Compound  Symmetry  Theory  Remark  Average volume per atom [A^3/atom]
RbCl<sub>2</sub>  I4/mmm, no. 139  HSE06  -  38.7
Pt<sub>5</sub>Pd  P2/m, no. 10  EAM (force field)  doubtful: the cell's symmetry or starting geometry may have kept it from a lower structure  15.4